Simulation summary

Q: What does PBE give for a 2D form of MoSnS2Te2 (using the MoReS2Te2 cell parameters)?
A: The density of states within about 0.2 eV of the Fermi level is 0.450 states/eV per atom.

Q: What does MS2 give for L12 TiPt3?
A: The density of states within about 0.2 eV of the Fermi level is 0.326 states/eV per atom and the mean Fermi velocity is 2.947 10⁵ m/s.

Q: What does PBE give for VSeTe (space group P-6m2) (on the lattice of MoSeTe)?
A: The density of states within about 0.2 eV of the Fermi level is 0.523 states/eV per atom, the spin polarisation near the Fermi level is -28.62 % and the largest spin moment on one atom is 0.888 μB.

Q: What does LDA give for Ru4Mo3 (space group #166)?
A: The density of states within about 0.2 eV of the Fermi level is 1.200 states/eV per atom.

Q: What does WC give for ZrTi3N4 (space group #12) (+0.75% uniaxial strain parallel to [001])?
A: The density of states within about 0.2 eV of the Fermi level is 0.404 states/eV per atom, the energy relative to the unstrained cell is 0.672 meV/atom and the uniaxial stress, positive in tension is 2.885 GPa.

Q: What does WC give for TiMoSi2 (space group Pmmm)?
A: The density of states within about 0.2 eV of the Fermi level is 0.511 states/eV per atom and the mean Fermi velocity is 5.057 10⁵ m/s.

Task: estimate the WC result for Zr2InC MAX phase (space group P63/mmc) (-3% uniaxial strain along [0001]).
Answer: density of states within about 0.2 eV of the Fermi level 0.309 states/eV per atom

Task: estimate the PBE result for TiW2HfSi4 (space group #25).
Answer: density of states within about 0.2 eV of the Fermi level 0.393 states/eV per atom